crystal  symmetry  functional  result
AuIn  No. 194  MS2  electronic DOS in a window of about ±0.2 eV centered on the Fermi energy 0.415 states/eV per atom; average Fermi velocity 10.28 10⁵ m/s
HfZr3N4  Pmmm  optPBE-vdW  electronic DOS in a window of about ±0.2 eV centered on the Fermi energy 0.331 states/eV per atom